MACE-MPA-0 (machine-learned potential) predicts that ZnAg₅CuNi (Pmmm) has a ΔEf of 0.10 eV/atom.

DFT (PBEsol) predicts that a (112̄0)-oriented surface of IrBa (R3̄m) (6.5 Å thick film) (remark: doubtful) has a net magnetic moment μ of 0.13 μB/atom.